{"compound": "gamma-MnS", "system": "moments alternating up-down-up-down", "method": "hybrid DFT (HSE06)", "calculated electronic band gap [eV]": 3.0}
{"compound": "Ti4InAs3", "space_group": "P6_3/mmc, no. 194", "method": "hybrid DFT (HSE06)", "calculated electronic band gap [eV]": 0.0}